Calculated properties

AlGa$_2$In$_3$N$_6$ [Cm] | mBJ | directionally averaged hole effective mass (harmonic mean): 0.573 m₀
(001) MgO surface, 4.3 Å film | PW91 (remark: doubtful: it includes the strain energy of another functional's geometry) | γ$_{surf}$: 0.9 J m⁻²; vs lab value: surface energy 1.2 J/m² ((001) face, extrapolated to 0 K)
GaAl$_3$Li$_4$O$_8$ [C2] | DFT-PBE | formation energy from the elements: -2.6 eV atom⁻¹
(010) BaCsI$_3$ surface [Pnma], 7.9 Å film | DFT-r2SCAN | mean distance to the closest neighbouring atom: 3.465 Å | slab thickness d between the centres of the outermost atoms: 6.563 Å | shortest interatomic contact: 3.295 Å
ordered Si$_{0.5}$Ge$_{0.5}$ [P$\bar{6}$m2], In$_{\mathrm{Si}}$ defect (next to 4 Ge), 25% In | DFT-PBEsol (remark: doubtful) | total spin magnetic moment of the cell: 0.192 μB | largest atomic spin magnetic moment: 0.037 μB
MoTaSe$_3$Te [P3m1], Sb$_{\mathrm{Te}}$ defect, 1 in 4 | rev-vdW-DF2 | density of states N(E) averaged over approximately E$_F$ ± 0.4 eV: 0.401 states/eV per atom
GaInSc$_2$O$_6$ [R3], Sn$_{\mathrm{Ga}}$ defect, 1 in 4 | DFT (LDA) (remark: doubtful: it includes the strain energy of another functional's geometry) | ΔE$_{sub}$: 2.4 eV
(100) SnTiO$_4$ surface [I$\bar{4}$m2], 3.9 Å film | AM05 | electron affinity χ: 5.0 eV
LiPt6Zn [P4/mmm], neutral Pt vacancy (next to 2 Li, 8 Pt and 2 Zn), 32-atom cell | DFT-r2SCAN | density of states N(E) averaged over approximately E$_F$ ± 0.4 eV: 0.646 states/eV per atom
SrRu2As2 [I4/mmm] | r2SCAN+SOC | density of states N(E) averaged over approximately E$_F$ ± 0.2 eV: 0.316 states/eV per atom
hexagonal NiMnGe [P6$_3$/mmc] | DFT (LDA) | net magnetization: 0.9 Bohr magnetons per atom
Co [Fm-3m], (001) surface, 8.7 Å film | DFT-PBEsol | density of states N(E) averaged over approximately E$_F$ ± 0.2 eV: 1.163 states/eV per atom | spin polarization near E$_F$: -74.47 % | largest atomic spin magnetic moment: 1.887 μB
NiPd [R$\bar{3}$m], In$_{\mathrm{Pd}}$ defect, 25% In | DFT-PBEsol | density of states N(E) averaged over approximately E$_F$ ± 0.4 eV: 1.235 states/eV per atom | spin polarization near E$_F$: -40.16 % | largest atomic spin magnetic moment: 0.471 μB
(11$\bar{2}$0) AlGaNAs surface [P3m1], 5.4 Å film | DFT-PBE | ionization energy: 5.1 eV
Bi$_3$SbSeTe$_5$ [Cm], 2D sheet, 1 layer | r2SCAN+rVV10 | CBM effective mass: 0.12 m₀
VTiCN [R3m], (11-20) surface, 5.8 Å film | DFT (LDA) | work function: 4.2 eV